Simulation summary

Task: estimate the r²SCAN result for an In atom (bonded to 4 O; to 5 O without the defect; 3.69 Å from the defect) at interstitial H (charge +1; as a hydroxyl; nearest metals Zn at 2.4 Å, In at 2.6 Å, In at 2.7 Å, Ga at 2.9 Å and In at 3.4 Å) in low-density amorphous InGaZnO4 (5.53 g/cm³) (remark: such values missed their lab check, which had only other elements; a learned potential made the glass; includes a lasting rearrangement of the glass; the sign means little, as η is near 1).
Answer: ¹¹⁵In NMR quadrupolar coupling parameter C_Q 242 MHz and asymmetry parameter of the nuclear quadrupole interaction 0.95